* silanol-terminated SiO$_{2}$ (α-cristobalite, (101) face) with 4.9 single ≡Si–OH sites per nm², N atom (bonded to 2 C and Mg; accepting an H bond from O; one of 4 alike) of intact adsorbed bis(N,N'-diisopropylacetamidinato)magnesium, coverage = 0.61/nm2: r2SCAN+rVV10 (remark: at best metastable, as a reacted form is lower) minimum N–C bond length 1.36 angstrom, longest N–C bond 1.47 angstrom, bond distance R(N–Mg) 2.16 angstrom, H···acceptor distance of the hydrogen bond accepted from O 1.61 angstrom, vertical offset Δz from the highest non-H atom of the pre-adsorption surface 2.1 angstrom
* non-crystalline HfO$_{2}$ carrying 6.7 OH per nm² of surface, N atom (in C8H24N4Ta; bonded to 2 C and Ta; one of 3 alike) of the adsorbed product of the step O-H* + Ta(NMe2)5 → O-Ta(NMe2)4* + HNMe2, coverage = 0.84/nm2: r2SCAN+rVV10 (remark: one small patch, and a learned potential made the glass; the product may have lower forms) minimum N–C bond length 1.45 angstrom, longest N–C bond 1.46 angstrom, bond distance R(N–Ta) 2.02 angstrom, vertical offset Δz from the highest non-H atom of the pre-adsorption surface 0.9 angstrom
* amorphous Ta2O5 with 4.7 OH per nm², N atom (in C8H19N2Ta; bonded to 2 C and Ta) of the adsorbed product of the step O-H* + O-Ta(NtBu)(NEt2)2* → (O)2Ta(NtBu)(NEt2)* + HNEt2 (earlier: Ta(NtBu)(NEt2)3 binds at O-H and loses NEt2 as HNEt2), coverage 0.79 per nm²: r2SCAN+rVV10 (remark: one small patch, and a learned potential made the glass; the surface is metastable, as it has a lower form; the product may have lower forms) minimum N–C bond length 1.46 angstrom, longest N–C bond 1.47 angstrom, bond distance R(N–Ta) 1.94 angstrom, vertical offset Δz from the highest non-H atom of the pre-adsorption surface 0.0 angstrom
* bare C54-TiSi2(001), N atom (in C6H18HfN3; bonded to 2 C and Hf) of reacted HfCp(NMe2)3 (split into C6H18HfN3 (on Si and Ti) and C5H5 (on Ti)), coverage 0.64 per nm²: r2SCAN+rVV10 (remark: the thin slab distorts; the surface is metastable, as it has a lower form; other products may be lower) minimum N–C bond length 1.44 angstrom, longest N–C bond 1.45 angstrom, bond distance R(N–Hf) 2.06 angstrom, vertical offset Δz from the highest non-H atom of the pre-adsorption surface 4.3 angstrom
* hydroxylated wz-ZnO(0001) (5.6 μ-OH nm⁻²), N atom (in C6H16NSi; bonded to 2 C and Si) of reacted SiH3(NiPr2) (split into C6H16NSi (on O) and H (on Zn)), coverage = 0.92/nm2: r2SCAN+rVV10 (remark: the slab has an unscreened polarization field; other products may be lower) minimum N–C bond length 1.47 angstrom, longest N–C bond 1.48 angstrom, bond distance R(N–Si) 1.73 angstrom, vertical offset Δz from the highest non-H atom of the pre-adsorption surface 2.3 angstrom
* NH-terminated TiN(111) (1 ML of NH on the sites of the next N layer), N atom (in C6H18N3Ti; bonded to 2 C and Ti; accepting an H bond from N; one of 2 alike) of the adsorbed product of the step N-Ti(NEtMe)3* + NH3 → N-Ti(NH2)(NEtMe)2* + HNEtMe (earlier: Ti(NEtMe)4 binds at N-H and loses NEtMe as HNEtMe), coverage = 1.08/nm2: r2SCAN+rVV10 (remark: an idealized termination; the product may have lower forms) minimum N–C bond length 1.44 angstrom, longest N–C bond 1.45 angstrom, bond distance R(N–Ti) 1.97 angstrom, H···acceptor distance of the hydrogen bond accepted from N 2.17 angstrom, vertical offset Δz from the highest non-H atom of the pre-adsorption surface 2.6 angstrom
* bare Cu(111), N atom (bonded to 2 C and Zr, and to Cu of the surface; one of 2 alike) of intact adsorbed Zr(NEtMe)4, coverage 0.67 per nm²: r2SCAN+rVV10 minimum N–C bond length 1.46 angstrom, longest N–C bond 1.47 angstrom, bond distance R(N–Zr) 2.15 angstrom, bond length between adsorbate N and surface Cu 2.25 angstrom, vertical offset Δz from the highest non-H atom of the pre-adsorption surface 2.5 angstrom